DFT results

* Ga2AlP2As (space group I-4m2, no. 119): DFT (PBEsol) (remark: without LO-TO splitting) highest phonon wavenumber at q = 0 (without LO–TO splitting) 430 cm⁻¹
* Al3NiPtIr (space group P4mm, no. 99): DFT (PBEsol) (remark: without LO-TO splitting) highest phonon wavenumber at q = 0 (without LO–TO splitting) 403 cm⁻¹